Computed values

Crystal & Symmetry & Method & Bulk elastic modulus [GPa] \\
\hline
ZnCdMgSe3 & P3m1 & PET-OMAD-S (machine-learned potential) & 52 \\
Rh6Mn2B & Fm-3m & PET-OMat-S (machine-learned potential) & 216 \\
Cs2BaI4 & C2/m & PET-MAD-S 1.6 (machine-learned potential) & 11 \\
GeSi3C3Sn & P3m1 & GFN1-xTB (tight binding) & 139 \\
Pb2SSe & Cmmm & PBEsol & 57 \\
Mg2PdSn2 & I41/amd & PBEsol & 70 \\
MnCrVGe & F-43m & MACE-MPA-0 (machine-learned potential) & 173 \\
W9VNb2 & Immm & PBEsol & 289 \\
TiBa6O8 & Fm-3m & SevenNet-l3i5+D3(BJ) (machine-learned potential) & 76 \\
Zr4S5SeTe2 & Pm & rVV10 & 29 \\
PbSnPd4Sc4 & P4/m & r²SCAN & 107 \\
GaB2P2Sb & P3m1 & PBEsol & 109 \\
Ni2Fe2Mn & R-3m & PET-OMat-S (machine-learned potential) & 152 \\
La2S3 & R-3c & PET-MAD-S 1.6 (machine-learned potential) & 54 \\
Sn2ZrHf2S10 & Cm & SevenNet-0+D3(BJ) (machine-learned potential) & 37 \\
Zn3Au2Y3 & Cmcm & PET-OMAD-S (machine-learned potential) & 79 \\